Simulation summary

cobalt aluminide [Pm$\bar{3}$m, no. 221] (in hydrostatic tension) was studied in r²SCAN (remark: run without spin, though a magnetic state lies lower at the highest stress), where its shortest interatomic distance d(Co–Al) at the highest stress for pairs that were neighbours before straining equals 2.83 angstrom, its longest Co-Al distance at maximum stress among pairs that are neighbours in the undeformed lattice equals 2.83 angstrom, its minimum Co–Co distance at maximum stress among atoms that are neighbors in the unstrained crystal equals 3.27 angstrom, its largest separation of initially neighboring cobalt atoms at the highest stress reached equals 3.27 angstrom, its minimum Al–Al distance at maximum stress among atoms that are neighbors in the unstrained crystal equals 3.27 angstrom and its largest separation of initially neighboring aluminum atoms at the highest stress reached equals 3.27 angstrom.